Simulation summary

| formula | system | method | remark | binding energy of occupied level 4 (counted from the highest, with levels of like energy grouped) [eV] | binding energy of occupied level 5 (counted from the highest, with levels of like energy grouped) [eV] |
|---|---|---|---|---|---|
| gaseous BrF | name: bromine monofluoride | G0W0@ωB97X-D3(BJ)//ωB97X-D3(BJ) | not checked against measurements | 25.6 | 37.5 |